compound	space group	case	method	remark	result
SrPdIn₂	Cmcm	r²SCAN geometry, a < c < b setting	DFT (r2SCAN)	-	Sharvin conductance per unit area through the (111) plane 0.402 ×10¹⁵ S/m²
Zr in place of Hf at the 180° domain wall on (010) in polar orthorhombic (Pca21) Hf0.5Zr0.5O2	-	with the tetragonal pattern kept and the polar layers in register, cations ordered in planes that alternate along c, charge 0, defect at (0, 0, 0) of the non-polar parent's cell, one defect per 53 Å² of wall, wall moving with oxygen staying in its cation tetrahedron	r2SCAN on r2SCAN+rVV10 geometries	not checked against measurements	energy barrier for the domain wall to step through the defect in the easier direction 0.110 eV; barrier to the wall stepping through the defect in the less favourable direction 0.139 eV; Ea for domain-wall motion past the defect (overall, easy direction) 0.180 eV; overall migration barrier of the domain wall past the defect in the harder direction 0.184 eV; DW migration barrier, defect-free, same wall area 0.158 eV
tetragonal (P42/nmc) HfO2 with Ce on 6.25% of the cation sites	-	clamped to the polar phase's (001) plane at +2% biaxial strain, in its own lowest orientation, one quasi-random Hf30Ce2O64 cell	r2SCAN+rVV10	the tetragonal cell is distorted, and is tetragonal only on average	theoretical density 9.892 g/cm³; effective polar-mode frequency 335 cm⁻¹
bare Ru(0001)	-	reaction [C2H3O2]* + HfCpCl3 → Cl* + [C2H3O2]Hf(C5H5)Cl2* (HfCpCl3 = trichloro(cyclopentadienyl)hafnium) at a full inhibitor layer of acetic acid (bound by AcOH → C2H3O2* + ½ H2; 7.6 per nm²), 1.57 nm² cell	optB88-vdW//r2SCAN+rVV10	not checked against measurements; a higher saddle may lie on the way	transition-state energy relative to the separated reactants 1.88 eV; activation barrier relative to the adsorbed state 2.44 eV
CH₄(ad) → CH₃(ad) + H(ad) on β-Mo₂N(001) (Mo/N-terminated)	-	-	optB88-vdW//rev-vdW-DF2	not checked against measurements	surface reaction energy ΔE, each adsorbate in its own cell 0.02 eV
neutral S atom interacting with a neutral Tl atom in vacuum	-	state: lowest found, energy reference: free atoms	scalar-relativistic MP2	not checked against measurements; lacks spin-orbit coupling, which matters here	potential energy of interaction with the atoms 1 Å apart 146.9 eV; potential energy of interaction with the atoms 1.1 Å apart 94.17 eV; potential energy of interaction with the atoms 1.2 Å apart 61.02 eV; potential energy of interaction with the atoms 1.3 Å apart 39.41 eV; potential energy of interaction with the atoms 1.4 Å apart 24.97 eV; potential energy of interaction with the atoms 1.5 Å apart 15.20 eV
bare Cu(111) slab	-	inhibitor layer of pyrrole (bound by pyrrole → C4H4N* + ½ H2), 1.48 nm² periodic slab, molecular surface concentration 0.7 nm⁻²	r2SCAN+rVV10	-	mean surface-adsorbate C-Cu bond length 2.26 Å; mean surface-adsorbate N-Cu bond length 2.01 Å; mean Bader charge of the largest adsorbed fragment of a molecule -0.44 e; change in the cell's dipole moment from the uninhibited surface (positive if its positive end points outward) 0.33 e Å
gas-phase dissociative ionization e⁻ + Si(OMe)2(OEt) → Si(OMe)2⁺ + OEt + 2 e⁻	-	-	B2GP-PLYP-D3(BJ)//ωB97X-D3(BJ)	not checked against measurements; a structure keeps a stray imaginary mode	thermodynamic threshold (T = 0 K) 11.26 eV
Pd grown pseudomorphically on the clean TiC(100) surface	-	3 ML thick	r2SCAN+rVV10	-	E_vac − EF 4.83 eV; shortest distance between the first layer and substrate C atoms 2.00 Å; mean Bader charge per first-layer atom -0.12 e; surface-layer spin moment per atom, magnitude, from Hirshfeld analysis 0.27 μ_B; surface d-band center vs. EF, top layer -1.59 eV
InGaZnO₄ (indium gallium zinc oxide)	P2/m	(Oᵢ + Sn_Ga) complex, Ga and Zn ordered in rows, charge 0, spin 1/2, about C1 symmetry, nucleus: Ga with 5 O at 1.84 to 2.06 Å, 1.84 Å from the atom with the most spin	hybrid DFT (HSE06)	this charge is never the stable one; the isotropic part lacks core polarization	gallium-69 hyperfine parameter along the principal axis of weakest coupling -56.7 MHz; gallium-69 hyperfine parameter along the principal axis of second-strongest coupling -71.0 MHz; ⁶⁹Ga principal hyperfine coupling constant (largest in magnitude) -71.6 MHz
uncovered Mo(110) surface	-	reaction Et* + H* → C2H6 (ligand's removal by adsorbed hydrogen; following C2H6 → Et* + H*), 1.12 nm² surface cell	transition-state theory on RPBE//r2SCAN+rVV10	not checked against measurements	common logarithm of the reaction rate constant over the barrier (s⁻¹) at T = 100 °C -2.4; common logarithm of the reaction rate constant over the barrier (s⁻¹) at T = 200 °C 1.1; common logarithm of the reaction rate constant over the barrier (s⁻¹) at T = 300 °C 3.4; common logarithm of the reaction rate constant over the barrier (s⁻¹) at T = 400 °C 5.1
GaF₃ + AlI₃ → GaF₂I + AlFI₂ (gas-phase ligand exchange)	-	-	ωB97X-D3(BJ)	-	distance between the Ga and F atoms of the reacting bond in the first reactant 1.73 Å; Ga–F Mayer bond order in the first reactant (reacting bond) 1.06; Hirshfeld charge q_Ga in reactant 1 0.83 e; second reactant's reacting Al–I bond length 2.43 Å; Mayer bond order in reactant 2 of the Al–I bond involved in the reaction 1.29; q(Al) (Hirshfeld, second reactant) 0.35 e
SiH(CH₃)₃ on Ni(111)	-	-	r2SCAN+rVV10//rev-vdW-DF2	the same calculation in rev-vdW-DF2 missed its lab check	adsorbate binding energy (negative = attractive) -0.48 eV; ΔEf (vs. CH₄(g), SiH₄(g), H₂(g)) 0.25 eV
2×1 reconstruction of the clean Si(001) surface	-	reaction GeH2(g) → GeH2* (addition to dangling bonds; the Ge atom bridges the two sites) at the two atoms of one dimer (bare Ge and bare Ge), 2.36 nm² surface cell	r2SCAN+rVV10	not checked against measurements	reaction energy ΔE, separated reactants → product -2.65 eV
clean Mo(110) compared with amorphous TiO₂ with an OH density of 4.1 nm⁻²	-	initial uptake of MoCl5 after the inhibitor (dimethylamino)trimethylsilane (100 Pa; a layer with a one-molecule gap in each cell wherever it stays), precursor partial pressure 10 Pa	transition-state theory on rev-vdW-DF2//r2SCAN+rVV10 (no better than guessing on published processes)	this method missed its lab check on sticking probabilities; first steps on ideal surfaces, not a film's selectivity; one patch of a glass that a learned potential made; this approach missed its lab check on selectivity; uptake on Mo(110) may be too high; uptake on TiO2 is rough	decadic logarithm of the uptake rate ratio r(Mo(110))/r(TiO₂) at 250 °C 1.5; decadic logarithm of the uptake rate ratio r(Mo(110))/r(TiO₂) at 400 °C 2.4; decadic logarithm of the uptake rate ratio r(Mo(110))/r(TiO₂) at 550 °C 2.9
alpha-quartz SiO2	P3221	Ir on Si's site, net spin 2 μB at charge -3 and 1 μB at charge -4	HISS	the spin is unsure; an unsure charge correction	ΔQ in the one-dimensional configuration coordinate diagram (-3/-4) 2.51 amu^½ Å; peak atomic displacement for the -3/-4 charge-state pair 0.19 Å